Computed values

## YZrCo3Al (R3m)
r2SCAN+rVV10 results
volume per atom: 14.8 Å3/atom

## Sn2Mg2Sr (I4/mmm)
HSE06 results
volume per atom: 28.2 Å3/atom

## Zn5S2Se2Te (R3m)
r2SCAN results
volume per atom: 22.5 Å3/atom

## VTl3Se4 (I-43m)
TM results
volume per atom: 28.5 Å3/atom